Computed values

| Compound | Space group | System | Theory | H–Nb bond length at the defect [angstrom] |
|---|---|---|---|---|
| monoclinic zirconia | P2_1/c, monoclinic | Nb_Zr–H_i pair, C1-symmetric defect with net charge -1 | PBEsol at r²SCAN's lattice | 1.802 |